Computed values

nickel selenide (NiSe) (space group R-3m, #166)
functional: BEEF-vdW
lowest optical phonon at the zone centre (negative if imaginary): 98.31 cm⁻¹

vacancy-ordered double perovskite cesium zirconium iodide
functional: r2SCAN meta-GGA
lowest optical phonon at the zone centre (negative if imaginary): 14.58 cm⁻¹

Ti<sub>3</sub>Ni<sub>2</sub>Au<sub>3</sub> (space group P-62m, #189)
functional: MACE-MPA-0 (machine-learned potential)
lowest optical phonon at the zone centre (negative if imaginary): 70.27 cm⁻¹

CaCdSn (space group P63mc), on the lattice of SrCdSn
functional: HSE06 hybrid DFT
lowest optical phonon at the zone centre (negative if imaginary): 63.45 cm⁻¹

SrN<sub>3</sub>F (space group P2<sub>1</sub>/m, #11)
functional: PET-MAD-S 1.6+D3(BJ) (machine-learned potential)
lowest optical phonon at the zone centre (negative if imaginary): 75.73 cm⁻¹

La<sub>2</sub>CaNi<sub>2</sub> (space group Cmmm, #65)
functional: r2SCAN meta-GGA
lowest optical phonon at the zone centre (negative if imaginary): 52.71 cm⁻¹
electron-phonon coupling constant λ: 0.742
electrons' mean free path at 300 K: 2.809 nm

Pt3Ni2Au (space group P4/mmm)
functional: PET-OMat-S (machine-learned potential)
lowest optical phonon at the zone centre (negative if imaginary): 53.15 cm⁻¹

BaYPd2Ga2 (space group P-3m1)
functional: PET-MAD-S 1.6 (machine-learned potential)
lowest optical phonon at the zone centre (negative if imaginary): 55.29 cm⁻¹